DFT results

Formula & System & Theory & Remark & Highest zone-center phonon [cm-1] \\
\hline
half-Heusler LiAlSi & +1% biaxial strain in the (110) plane & MACE-MPA-0 (machine-learned potential) & without LO-TO splitting & 344 \\